| Compound | Space group | Case | Functional | Remark | Result |
|---|---|---|---|---|---|
| TaSn8Hf7F48 | No. 139 | - | r2SCAN0 | the magnetic order is undecided | maximum local magnetic moment 0.39 μB; μ0M 0.01 T |
| Bi2BaO4(401) | No. 12 | - | r²SCAN | - | specific surface energy 0.15 J/m² |
| Zr3InC2 | P63/mmc | face: (0 0 1) | r2SCAN, with faces that a learned potential relaxed and DFT didn't | - | energy of formation of a 5 nm nanocrystal based on surface slabs optimised with an ML potential instead of DFT -0.613 eV atom⁻¹ |
| Pd3W | No. 139 | - | r²SCAN | - | G 98 GPa; Young's modulus E 259 GPa |
| RuTiBiO6 | No. 149 | - | r²SCAN | - | magnetic moment per atom 0.00 μB/atom |
| HfOS | No. 198 | - | HSE | - | theoretical bandgap energy 4.00 eV |
| ZnAl2GeN4 | I-42m | - | a search for surface states (r2SCAN) | may differ on a face or cut of like energy | theoretical extent of unoccupied surface states into the band gap 0.37 eV; theoretical extent of occupied surface states into the band gap 0.57 eV; theoretical total in-gap energy width of surface states 0.94 eV |
| Ag2GaBSe4 | I-4 | - | HSEsol | - | magnetic moment per atom 0.00 μB/atom |
| cubic BN | - | - | r²SCAN | - | magnetic moment per atom 0.00 μB/atom |
| Pd6Ag3Te | P21/m | interstitial C | r²SCAN | - | binding energy Eb of one inserted C atom -1.62 eV; effective volume of one added carbon atom 9.8 Å3; change in total cell magnetisation on addition of one carbon atom 0.00 μB |
| Al28BC21 | R3 | - | r²SCAN | - | mean atomic volume 11.2 Å³/atom |
| Mn6Ga2C | Fm-3m | - | r²SCAN | - | average surface energy of the equilibrium crystal shape 1.54 J/m²; area fraction of the dominant facet family in the Wulff shape 61 %; equilibrium morphology flatness 1; particle elongation (Gibbs–Wulff construction) 1; degree of sphericity of the equilibrium crystal habit 0.95; ΔEf (5 nm particle) 0.000 eV atom⁻¹ |
| CeK2O3 | No. 12 | - | r²SCAN | - | electronic dielectric permittivity εel (r2SCAN meta-GGA) 3.71 |
| As2TeSe2 | C2/m | (101) surface | r2SCAN+rVV10 | - | specific surface energy 0.24 J/m² |
| Al4MnGd | No. 63 | - | r²SCAN | - | mean atomic volume 18.2 Å³/atom |
| Hg2CdTe2S | Cmc21 | (100) surface | r2SCAN+rVV10 | - | VBM depth below vacuum 5.54 eV |
| AlCr2C MAX phase | - | - | r²SCAN | - | maximum local magnetic moment 1.32 μB; μ0M 0.00 T; abs(P(EF)) 0.00 %; energy of the lowest non-ferromagnetic order relative to the ferromagnetic state -74.5 meV per magnetic atom |
| Al8Ga7BiAg16S32 | No. 82 | - | r2SCANh | - | formation energy -0.78 eV atom⁻¹ |
| WB31N32 | No. 5 | - | r2SCAN+rVV10 | the magnetic order is undecided | maximum local magnetic moment 0.30 μB; μ0M 0.00 T; energy of the lowest non-ferromagnetic order relative to the ferromagnetic state 0.0 meV per magnetic atom |
| TlY3N(100) | No. 221 | - | r²SCAN | - | specific surface energy 1.14 J/m² |
| zircon (ZrSiO4) | - | - | a fit to the RPA's screening (on r2SCAN's bands) | - | screening parameter 1.46 Å⁻¹ |
| Pd2LaO4 | No. 88 | without spin polarization | r²SCAN | - | G 42.3 GPa; Young's modulus E 116 GPa |
| Zr5Ge4(21-32) | No. 193 | - | r²SCAN | - | specific surface energy 1.83 J/m² |
| SrGa2O4 | P6322 | - | r2SCAN+rVV10 | - | formation energy -2.41 eV atom⁻¹ |
| V2Zn4O9 | No. 4 | - | HSE | - | magnetic moment per atom 0.00 μB/atom |
| WTi2O6 | No. 162 | - | r2SCAN+U | - | maximum local magnetic moment 0.94 μB; μ0M 0.24 T; energy of the lowest non-ferromagnetic order relative to the ferromagnetic state 2 meV per magnetic atom |
| spinel SnInCuS4 | No. 74 | - | r2SCAN+rVV10 | - | mean atomic volume 20.5 Å³/atom |
| Al2CaO4 | No. 11 | - | HSE | - | HSE06 Fermi surface complexity factor for electrons 1; HSE06 electron effective mass along the lightest direction 0.66 m₀; me* (HSE06, heaviest direction) 0.94 m₀; minimum vertical separation between the two lowest conduction bands near the CBM (HSE06) 0.34 eV; assured Fermi surface complexity factor for electrons from HSE06 0.9; assured DOS mass md* for electrons from HSE06 0.47 m₀ |
| Rh7GaBa8F40 | No. 2 | - | HSE | - | theoretical energy gap including spin-orbit interaction 2.61 eV |
| GaFe8(2-1-13) | No. 148 | slab: large | learned potential, on a structure that it relaxed and DFT didn't | - | machine-learning force field (MLFF) adsorption energy ΔE_ads of O at a geometry relaxed only with the MLFF -0.88 eV |
| Ti3C2As(0001) | No. 194 | - | r²SCAN | - | specific surface energy 1.50 J/m² |
| Sc2YAsTe3 | No. 11 | - | r2SCAN+rVV10 | - | mass density 5.39 g/cm³; energy relative to competing phases 77 meV atom⁻¹; cohesive energy (E_coh) 4.83 eV atom⁻¹; density of states at the Fermi level 0.09 per eV per atom |